[r²SCAN] TaPd6Te (P4/mmm), neutral Pd vacancy (next to 8 Pd, 2 Ta and 2 Te), 32-atom cell: density of states within about 0.4 eV of the Fermi level = 0.478 states/eV per atom
[HSE] FeIr4 (C2/m, no. 12): density of states within about 0.4 eV of the Fermi level = 0.532 states/eV per atom, largest spin moment on one atom = 3.612 μB
[N12] BaSrGe2 (Pmc21, no. 26): density of states within about 0.4 eV of the Fermi level = 0.529 states/eV per atom
[r2SCAN+SOC] TiHf4NbC6 (P3m1), W substituting for Hf (site 1 of 4), 1 in 16: density of states within about 0.4 eV of the Fermi level = 0.200 states/eV per atom
[r²SCAN] Ba6AgN (R-3, no. 148), neutral B interstitial defect, 32 atoms per supercell: density of states within about 0.4 eV of the Fermi level = 1.049 states/eV per atom
[GGA-PBEsol] HfTiAl2 (P4/mmm, no. 123), neutral Al-on-Ti antisite defect, 32 atoms per supercell: density of states within about 0.4 eV of the Fermi level = 0.747 states/eV per atom
[r²SCAN] Y5CS5 (P-1), neutral Y vacancy (site 2 of 3), 33-atom cell: density of states within about 0.4 eV of the Fermi level = 0.017 states/eV per atom
[LDA] W3VS7Se (Pm, no. 6), neutral S vacancy defect (site 1 of 7), 24 atoms per supercell: density of states within about 0.4 eV of the Fermi level = 0.290 states/eV per atom, net spin moment of the cell = 0.005 μB, largest spin moment on one atom = 0.001 μB, spin polarisation near the Fermi level = -1.22 %
[GGA-PBEsol] NbVMo2 (Fm-3m): density of states within about 0.4 eV of the Fermi level = 0.728 states/eV per atom
[GGA-PBEsol] Sc4PAsSb2 (P2/m), neutral As-on-P antisite, 32-atom cell: density of states within about 0.4 eV of the Fermi level = 0.256 states/eV per atom
[optPBE-vdW] NbMo15 (Pm-3m, no. 221), neutral Mo vacancy defect (site 3 of 4), 32 atoms per supercell: density of states within about 0.4 eV of the Fermi level = 0.658 states/eV per atom
[AM05] Ni6In2SnSb (P-6m2), neutral Ni vacancy (next to 3 In, 5 Ni and 3 Sn), 30-atom cell: density of states within about 0.4 eV of the Fermi level = 0.644 states/eV per atom